Calculated properties

[r2SCAN + SOC] rhombohedral Rb2BeGeCl6 (R3m): spin splitting of the valence band = 4 meV, conduction-band spin splitting Δc = 0.00 meV, conduction band spin splitting parameter αc = 0.06 eV Å
[r2SCAN + SOC] C4H4O4 (P21/c): spin splitting of the valence band = 0.00 meV, valence-band linear Rashba/Dresselhaus spin-splitting coefficient = 0.00 eV Å, conduction-band spin splitting Δc = 0.00 meV, conduction band spin splitting parameter αc = 0.00 eV Å
[r2SCAN + SOC] La2SiO5 (P21/c): spin splitting of the valence band = 0.00 meV, valence-band linear Rashba/Dresselhaus spin-splitting coefficient = 0.00 eV Å, conduction-band spin splitting Δc = 0.00 meV, conduction band spin splitting parameter αc = 0.00 eV Å
[r2SCAN + SOC] rhombohedral K5AuSb2 (R-3m): spin splitting of the valence band = 0.00 meV, valence-band linear Rashba/Dresselhaus spin-splitting coefficient = 0.00 eV Å, conduction-band spin splitting Δc = 0.00 meV, conduction band spin splitting parameter αc = 0.00 eV Å
[r2SCAN + SOC] monoclinic ordered Cs0.25Rb0.25Na0.5I (P2/m): spin splitting of the valence band = 0.00 meV, valence-band linear Rashba/Dresselhaus spin-splitting coefficient = 0.00 eV Å, conduction-band spin splitting Δc = 0.00 meV, conduction band spin splitting parameter αc = 0.00 eV Å
[r2SCAN + SOC] orthorhombic Ag5VS4Br2 (Amm2): spin splitting of the valence band = 0.00 meV, valence-band linear Rashba/Dresselhaus spin-splitting coefficient = 0.10 eV Å, conduction-band spin splitting Δc = 0.00 meV
[r2SCAN + SOC] monoclinic C11H9N3O2 (P2_1): spin splitting of the valence band = 0.00 meV, conduction-band spin splitting Δc = 0.00 meV
[r2SCAN + SOC] rhombohedral Sr3Al2(SeO3)6 (R-3c): spin splitting of the valence band = 0.00 meV, valence-band linear Rashba/Dresselhaus spin-splitting coefficient = 0.00 eV Å, conduction-band spin splitting Δc = 0.00 meV, conduction band spin splitting parameter αc = 0.00 eV Å
[r2SCAN + SOC] rhombohedral LiBi(BO3)2 (R-3): spin splitting of the valence band = 0.00 meV, valence-band linear Rashba/Dresselhaus spin-splitting coefficient = 0.00 eV Å, conduction-band spin splitting Δc = 0.00 meV, conduction band spin splitting parameter αc = 0.00 eV Å
[r2SCAN + SOC] orthorhombic SrAu2(SO4)4 (Fddd): spin splitting of the valence band = 0.00 meV, valence-band linear Rashba/Dresselhaus spin-splitting coefficient = 0.00 eV Å, conduction-band spin splitting Δc = 0.00 meV, conduction band spin splitting parameter αc = 0.00 eV Å
[r2SCAN + SOC] VOF3 (Pca21): spin splitting of the valence band = 0.00 meV, conduction-band spin splitting Δc = 0.00 meV
[r2SCAN + SOC] rhombohedral ordered Rb0.5Na0.5SnBr3 (R3): spin splitting of the valence band = 0.00 meV, valence-band linear Rashba/Dresselhaus spin-splitting coefficient = 0.17 eV Å, conduction-band spin splitting Δc = 210 meV, conduction band spin splitting parameter αc = 1.4 eV Å
[r2SCAN + SOC] monoclinic C14H17NO2 (P2_1): spin splitting of the valence band = 0.00 meV, conduction-band spin splitting Δc = 0.00 meV
[r2SCAN + SOC] monoclinic Ra2Pt3O8 (C2/m): spin splitting of the valence band = 0.00 meV, valence-band linear Rashba/Dresselhaus spin-splitting coefficient = 0.00 eV Å, conduction-band spin splitting Δc = 0.00 meV, conduction band spin splitting parameter αc = 0.00 eV Å
[r2SCAN + SOC] rhombohedral SrSnS3 (R-3): spin splitting of the valence band = 0.00 meV, valence-band linear Rashba/Dresselhaus spin-splitting coefficient = 0.00 eV Å, conduction-band spin splitting Δc = 0.00 meV, conduction band spin splitting parameter αc = 0.00 eV Å
[r2SCAN + SOC] tetragonal KLiBeS2 (I-4m2): spin splitting of the valence band = 0.00 meV, conduction-band spin splitting Δc = 0.00 meV